| Compound | Space group | Case | Theory | Remark | Result |
|---|---|---|---|---|---|
| MgOsO<sub>4</sub>(010) slab | Cmmm, no. 65 | film 6.5 angstroms in thickness | GGA-PBEsol | - | work function 5.82 eV |
| Mg<sub>2</sub>Ni<sub>3</sub>In(11-20) slab | P6<sub>3</sub>/mmc, no. 194 | film 7.6 angstroms in thickness | r²SCAN | - | computed VBM–CBM gap 0.00 eV |
| In2GaAl3P6 | P3m1 | Si substituting for In (site 1 of 2), 1 in 6 | MS1 | doubtful: it includes the strain energy of another functional's geometry | substitutional energy 0.90 eV |
| Ba<sub>2</sub>MgAu<sub>3</sub>Zn<sub>4</sub> | P-4m2, no. 115 | neutral gold vacancy defect (v<sub>Au</sub>) (4-fold site), supercell of 30 atoms | LDA | - | density of states within about 0.4 eV of the Fermi energy 0.535 states/eV per atom |
| SnGe4SSe4 | R3m | - | HSE06 | - | computed minimum direct band gap 0.656 eV |
| Sr<sub>3</sub>Fe<sub>2</sub>GaO<sub>9</sub> | P-3m1, no. 164 | - | PBEsol+DMFT | - | largest screened d-shell local moment in the paramagnetic phase 3.353 μB; largest instantaneous d-shell moment m<sub>inst</sub> 3.566 μB |
| Cu<sub>3</sub>In<sub>2</sub>(0001) slab | P-3m1, no. 164 | film 21.5 angstroms in thickness | vdW-DF3-opt1 | doubtful | density of states within about 0.2 eV of the Fermi energy 0.332 states/eV per atom |
| ScHfZnIn | P4mm | Ag substituting for Zn, 1 in 8 | r²SCAN | - | cell length a 3.165 Å; lattice parameter c 7.974 Å; average nearest-neighbor distance at the 12-coordinate dopant site 2.998 Å; change in cell volume per atom 0.587 % |
| NaSnF<sub>2</sub>Cl | P2<sub>1</sub>/m, no. 11 | - | HSE06 | - | m<sub>e</sub>* 0.77 m_0 |
| ordered PtGe<sub>0.5</sub>Si<sub>0.5</sub> | P2<sub>1</sub>/m, no. 11 | neutral silicon vacancy defect (v<sub>Si</sub>), relative to the pure elements, supercell of 32 atoms | GGA-PBEsol | - | energy of formation 1.57 eV |
| ordered In<sub>0.875</sub>Ga<sub>0.125</sub>As | I-4m2, no. 119 | phosphorus substitutional on arsenic (P<sub>As</sub>) (next to 4 In), 1 in every 16 substituted | MS1 | doubtful: it includes the strain energy of another functional's geometry | substitutional energy 0.03 eV |
| Mg5HfAg4 | P4/mmm | (110) surface, 8.9 Å film | r2SCAN+SOC | - | density of states within about 0.2 eV of the Fermi energy 0.518 states/eV per atom |